DFT results

Task: estimate the r²SCAN result for RbNaCoMnSe3 (C2/c) (remark: the magnetic order is undecided).
Answer: net magnetization 0.29 Bohr magnetons per atom

Q: What does GGA-PBEsol give for Sc₂Ti₃Be₂B₈N₂ (P3̄m1, #164)?
A: The volume per atom is 8.5 Å3/atom.